Computed values

Ti₂Ru₂Au₂Al (No. 139) | r2SCAN | formation enthalpy -0.7 eV atom⁻¹
ZrNb6Al5 (P6/mmm), (11-20) surface | r2SCAN | surface energy 2.0 J/m2
(SF₆)(F₂) (No. 12) | DD-r²SCANH | difference between the lowest direct and fundamental band gaps (E_dir − Eg) in DD-r2SCANH 0.12 eV
LaPaO4 (R-3m) | r2SCAN | formation enthalpy -4.0 eV atom⁻¹
xenotime-type lutetium arsenate | derived from a search for surface states (r²SCAN) | semilocal Eg(surface)/Eg(bulk) 90 %
NaTaW3O12 (C2) | HSE06 | magnetization M 0.0 μB per atom
YAgTe₂ (No. 164) | r²SCAN+rVV10 | G 15 GPa | Young's modulus E 39 GPa
Mn2Co2Al (I4/mmm) | r2SCAN | G 93 GPa | Young's modulus E 226 GPa